Compound  Space group  Case  Functional  Remark  Result  lab value
Mn3Pd2Au(0 1 0) slab  Cmmm  12.0 Å film  PBEsol  -  average nearest-neighbour interatomic distance 2.677 Å; separation of the film's two opposite outermost atomic planes 10.33 Å; smallest interatomic separation 2.632 Å  -
Tl2TiF6(11-20) slab  P-3m1  11.8 Å film  PET-MAD-S 1.6 (machine-learned potential)  -  γ_surf 0.25 J m⁻²  -
ordered NiGe0.5Si0.5(0 1 0) slab  Pmc21  16.9 Å film  PBEsol  -  average nearest-neighbour interatomic distance 2.284 Å; separation of the film's two opposite outermost atomic planes 15.43 Å; smallest interatomic separation 2.214 Å  -
FeCoPt2  P4mm  -  PBEsol  -  magnetic moment 1.27 μB/atom  -
ordered Ga0.5Al0.5As0.5Sb0.5(11-20) slab  R3m  10.6 Å film  LDA  doubtful: it includes the strain energy of another functional's geometry  γ_surf 0.71 J m⁻²  -
InGaSbBi  R3m  -  LDA  -  lowest q = 0 optical phonon frequency ν_opt (minus sign if imaginary) 30.49 cm-1  -
alpha-cadmium(II) sulfate(1 0 0) slab  -  9.9 Å film  PBE+D3  -  E_vac − E_VBM 7.36 eV  -
hexagonal close-packed platinum(11-20) slab  -  8.3 Å film  MEAM (force field)  -  γ_surf 2.08 J m⁻²  Pt (Fm-3m): mean surface energy 2.28 J/m² (solid at melting point)
ordered Hf0.8Zr0.2S2  C2/m  -  SevenNet-0+D3(BJ) (machine-learned potential)  -  average volume per atom 21.5 Å³ per atom  -
ordered MgSn0.5Si0.5N2  I-4  -  PET-OMat-S (machine-learned potential)  -  bulk modulus K 141 GPa  -
ordered W0.5Mo0.5SSe  P3m1  Br-on-S substitution (BrS) (next to 3 Mo), 1 in 8  r2SCAN  doubtful: it includes the strain energy of another functional's geometry  substitutional energy 1.48 eV  -
molybdenum  -  -  PBE  -  density of electronic states g(E) within roughly 0.4 eV on either side of the Fermi level 0.656 states/eV per atom  -